Ru4NbTaTi2 in #123, 2/2 SL by PBE => DOS near EF (about ±0.4 eV) 0.712 states/eV per atom
WSeTe, sheet by rev-vdW-DF2 => cell length a 3.416 Å, mean nearest-neighbour distance 2.614 Å, thickness between the outermost atoms 3.510 Å
Au2RbCsTe2 in #25, 1/1 SL by PBEsol => electron band mass 0.38 m0
Bi2Te2S, sheet, two monolayers in the same orientation, tellurium above sulfur by PBE+D3(BJ) => conduction band minimum below the vacuum level 4.5 eV
Ga3AlAs4 in Amm2 by r2SCAN => enthalpy of formation -0.5 eV/atom
BiSbSe3, sheet, double layer, interlayer rotation 180°, Se at the Bi top site by HSE06 => calculated E_gap 0.8 eV
VCoCuAl in P4mm by PBE => enthalpy of formation -0.2 eV/atom
TiZr in #187, 3/3 SL by PET-MAD-S 1.6 (machine-learned potential) => volume 21 Å³/atom